Calculated properties

crystal  symmetry  system  method  result
PtCo₄  Immm, #71  -  r²SCAN  theoretical density 12.05 g/cm3; mean nearest-neighbour distance 2.447 angstrom; a 2.622 angstrom; b 3.477 angstrom; unit-cell edge length c 13.02 angstrom; Pt-site bond length averaged over the 12 nearest neighbours 2.626 angstrom
MgLi₂GeS₂Se₂  C2, #5  -  MS-PBEl  E_form -1.01 eV atom⁻¹
In₂Ag₃Ge  P6/mmm, #191  -  GGA-PBEsol  lowest zone-center optical phonon frequency (negative if imaginary) -46.65 1/cm
CsRb2ScP2O8  P-3m1  -  SevenNet-l3i5 (machine-learned potential)  bulk modulus 58 GPa
SrOs2O6  P-31m  +1.5% biaxial strain in the (0001) plane  LDA  strain-induced change in total energy 5.389 meV/atom; mean in-plane stress (negative in compression) 4.364 GPa
Ga₃InP₄  Pm, #6  at 6 GPa  WC  calculated Eg (direct) 1.154 eV
LaBaTe₂  R-3m, #166  -  r2SCAN+D3(BJ)  calculated bandgap energy 0.00 eV
AlB₃N₄  P-4m2, #115  +3.6% (001) biaxial strain, out-of-plane dimension fixed  LDA  strain-induced change in total energy 41.16 meV/atom; mean in-plane stress (negative in compression) 25.03 GPa
Ga₃Cu₂La  P6/mmm, #191  -  r²SCAN  density of electronic states g(E) within roughly 0.2 eV on either side of the Fermi level 0.280 states/eV per atom; orientationally averaged unscreened plasma frequency 5.190 eV; unscreened plasma energy in the basal plane 5.298 eV; Drude plasma energy ħω_p along the c axis 4.966 eV; directionally averaged resistivity–mean free path product 14.65 10⁻¹⁶ Ω m²; (ρλ)_ab 13.96 10⁻¹⁶ Ω m²
AuV  P4/mmm, #123  constrained to the VPt lattice  GGA-PBEsol  density of electronic states g(E) within roughly 0.2 eV on either side of the Fermi level 1.225 states/eV per atom; mean Fermi speed 3.495 10⁵ m/s; orientationally averaged unscreened plasma frequency 6.097 eV; unscreened plasma energy in the basal plane 6.471 eV; Drude plasma energy ħω_p along the c axis 5.271 eV; directionally averaged resistivity–mean free path product 5.582 10⁻¹⁶ Ω m²
IrNb₇  I4/mmm, #139  -  GGA-PBEsol  bulk modulus 210 GPa
Zn₄SSe₃  P3m1, #156  (0001) plane strained biaxially by -1%  r²SCAN  static relative permittivity 8.9
MgCN₂  C2/m, #12  -  r²SCAN  bulk modulus 109 GPa
Rb2PtSe2  Immm  +3.6% biaxial strain in the (100) plane  GGA-PBEsol  static relative permittivity 11.1
NbTaRb₂O₆  Amm2, #38  -  MACE-MPA-0+D3(BJ) (machine-learned potential)  lowest zone-center optical phonon frequency (negative if imaginary) 22.87 1/cm
Pd₄NbTi  Cmmm, #65  -  HSE  calculated bandgap energy 0.00 eV
Al7As2Sb5  R3m  -2% uniaxial strain along [11-20]  PET-OMAD-S (machine-learned potential)  strain-induced change in total energy 2.669 meV/atom; stress along the uniaxial loading direction (positive for tension) -1.573 GPa
InZn₂AgO₄  I-42m, #121  -  GGA-PBEsol  bulk modulus 122 GPa
ZnTaTi₂  P4/mmm, #123  -  PET-OMat-S (machine-learned potential)  lowest zone-center optical phonon frequency (negative if imaginary) 132.9 1/cm
HfZrAu2  Pmmm  -  GGA-PBEsol  bulk modulus 141 GPa
KBrCl2  R-3m  +1.5% shear strain between [1-100] and [0001]  r2SCAN+rVV10  calculated bandgap energy 2.64 eV
Al₄NAs₂Sb  I-42m, #121  at 0.5 GPa  GGA-PBEsol  lowest zone-center optical phonon frequency (negative if imaginary) 92.30 1/cm
Cu2Ni3Sn2  R-3m  on the lattice of Au2Ni3Sn2  GGA-PBEsol  phonon-limited basal-plane resistivity at 300 K 16.10 micro-ohm cm; c-axis resistivity due to electron-phonon scattering at 300 K 37.03 micro-ohm cm; EPC constant λ 0.477; electronic mean free path at T = 300 K 5.701 nm
Ta6TeS3  Amm2  -  r2SCAN+D3(BJ)  density of electronic states g(E) within roughly 0.4 eV on either side of the Fermi level 0.531 states/eV per atom; maximum zone-centre vibrational frequency of the computational cell 310.9 1/cm